r²SCAN gives CaTiAs [P4/nmm] a formation energy of -1.01 eV per atom.
r²SCAN predicts that FePt8Al2 [C2/m] has a formation energy of -0.54 eV per atom.
r2SCAN+U predicts that CeZr2MoO8 [Cmmm] has an energy above hull of 120 meV/atom and a density of 5.72 g/cm³.
r2SCAN+rVV10 gives La3MgBi5 [P63/mcm] a unscreened plasma energy of free electrons of 2.74 eV, a least unscreened plasma energy over polarisations of 2.42 eV, a lowest plasmon of 13.40 eV, a sunlight absorbed by an opaque piece of 47 %, a daylight through a 10 nm film of 23 % and a width of hyperbolic range of 0.00 eV.